Calculated properties

monoclinic HfO2 (P21/c), C on O's site next to Lu on Hf's site, charge +2, spin 1/2, on the O site with 3 Hf at a mean 2.08 Å, about C1 symmetry, nucleus: Lu with 6 O at 2.13 to 2.28 Å and 1 C at 2.65 Å, part of the defect, 2.65 Å from the atom with the most spin by HSE06 (remark: the isotropic part lacks core polarization) => A_iso(¹⁷⁵Lu) -11.6 MHz, anisotropic ¹⁷⁵Lu hyperfine constant b (A∥ = a + 2b) 1.46 MHz